Crystal; Space group; Case; Theory; Remark; Substitutional energy [eV]
MgZnSiO4; Pmc21; Li substituting for Mg, 1 in 4; PET-OMat-S (machine-learned potential); -; 2.32
CsCl-type VRu; -; arsenic incorporated on the vanadium sublattice, 1 in every 16 substituted; r²SCAN+D3(BJ)-ATM; -; -1.03
L12-ordered CoPt3; -; zinc incorporated on the cobalt sublattice, 1 in every 8 substituted; r²SCAN; doubtful; -0.86
baddeleyite-type TaNO; -; gold incorporated on the tantalum sublattice, 1 in every 8 substituted; PET-OMat-S+D3(BJ) (machine-learned potential); -; 10.29
Ba4N2FBr; R-3m; As substituting for N, 1 in 8; LDA; doubtful: it includes the strain energy of another functional's geometry; 0.32
HfZr2N; R-3m; F substituting for N, 1 in 7; GGA-PBEsol; -; 0.40
SrMg6Zn4; P-6m2; lead incorporated on the magnesium sublattice (12-fold site), 1 in every 18 substituted; r²SCAN; -; 0.01
InSb; P3m1; tin incorporated on the antimony sublattice, 1 in every 18 substituted; LDA; doubtful: it includes the strain energy of another functional's geometry; 0.61